1. HfSiO4 [I41/amd], N on O's site next to N on O's site: r²SCAN minimum energy found with respect to the nearest pair for charge -2 and defect–defect distance 4.91 Å -0.13 eV
2. zinc-blende InP [F-43m], C on P's site next to O on P's site: r²SCAN minimum energy found with respect to the nearest pair for charge 0 and defect–defect distance 5.91 Å 0.19 eV
3. c-Si, substitutional gallium adjacent to substitutional arsenic: r²SCAN minimum energy found with respect to the nearest pair for charge 0 and defect–defect distance 3.85 Å 0.39 eV, minimum energy found with respect to the nearest pair for charge 0 and defect–defect distance 4.52 Å 0.45 eV, minimum energy found with respect to the nearest pair for charge 0 and defect–defect distance 5.45 Å 0.48 eV
4. rhombohedral LaAlO3, missing aluminum atom adjacent to magnesium substituting for aluminum: r²SCAN minimum energy found with respect to the nearest pair for charge -4 and defect–defect distance 5.36 Å -0.26 eV, minimum energy found with respect to the nearest pair for charge -4 and defect–defect distance 5.37 Å -0.27 eV
5. wurtzite ZnO [P6_3mc, No. 186], silicon substituting for zinc adjacent to aluminum substituting for zinc: r²SCAN minimum energy found with respect to the nearest pair for charge +3 and defect–defect distance 4.56 Å -0.48 eV
6. zinc-blende ZnS [F-43m, No. 216], chlorine substituting for sulfur adjacent to silver substituting for zinc: r²SCAN minimum energy found with respect to the nearest pair for charge 0 and defect–defect distance 4.47 Å 0.37 eV
7. ZB GaAs, zinc substituting for gallium adjacent to an arsenic antisite on the gallium site: r²SCAN minimum energy found with respect to the nearest pair for charge +1 and defect–defect distance 5.67 Å 0.16 eV
8. m-HfO2, tin substituting for hafnium adjacent to lutetium substituting for hafnium: r²SCAN minimum energy found with respect to the nearest pair for charge -1 and defect–defect distance 4.54 Å 0.05 eV
9. diamond-cubic Ge, substitutional gallium adjacent to substitutional carbon: r²SCAN minimum energy found with respect to the nearest pair for charge -1 and defect–defect distance 4.01 Å 0.28 eV, minimum energy found with respect to the nearest pair for charge -1 and defect–defect distance 4.71 Å 0.35 eV, minimum energy found with respect to the nearest pair for charge -1 and defect–defect distance 5.68 Å 0.32 eV
10. wurtzite AlN [P6_3mc, No. 186], lithium substituting for aluminum adjacent to hafnium substituting for aluminum: r²SCAN minimum energy found with respect to the nearest pair for charge -1 and defect–defect distance 4.37 Å 0.51 eV
11. beta-Ga2O3, sulfur substituting for oxygen adjacent to chlorine substituting for oxygen: r²SCAN minimum energy found with respect to the nearest pair for charge +1 and defect–defect distance 3.92 Å 0.04 eV
12. α-GaN, lithium substituting for gallium adjacent to boron substituting for gallium: r²SCAN minimum energy found with respect to the nearest pair for charge -2 and defect–defect distance 4.5 Å 0.14 eV
13. 2H-WSe2 [P63/mmc], Cl on Se's site next to Re on W's site: r²SCAN minimum energy found with respect to the nearest pair for charge +2 and defect–defect distance 4.14 Å -0.28 eV, minimum energy found with respect to the nearest pair for charge +2 and defect–defect distance 4.81 Å -0.58 eV, minimum energy found with respect to the nearest pair for charge +2 and defect–defect distance 5.28 Å -0.30 eV
14. C [Fd-3m], B on C's site next to O on C's site: r²SCAN minimum energy found with respect to the nearest pair for charge +1 and defect–defect distance 2.52 Å 1.75 eV, minimum energy found with respect to the nearest pair for charge +1 and defect–defect distance 2.95 Å 1.98 eV, minimum energy found with respect to the nearest pair for charge +1 and defect–defect distance 3.56 Å 2.30 eV
15. zinc-blende SiGe, carbon substituting for silicon adjacent to carbon substituting for silicon, ordered alloy structure: r²SCAN (remark: C_Si–C_Si can rearrange into a lower defect) minimum energy found with respect to the nearest pair for charge 0 and defect–defect distance 5.55 Å -0.15 eV
16. beta-Si3N4 [P6_3/m, No. 176], carbon substituting for nitrogen adjacent to boron substituting for silicon: r²SCAN minimum energy found with respect to the nearest pair for charge -2 and defect–defect distance 3.11 Å -0.07 eV, minimum energy found with respect to the nearest pair for charge -2 and defect–defect distance 3.3 Å -0.14 eV, minimum energy found with respect to the nearest pair for charge -2 and defect–defect distance 3.38 Å -0.18 eV, minimum energy found with respect to the nearest pair for charge -2 and defect–defect distance 3.58 Å -0.24 eV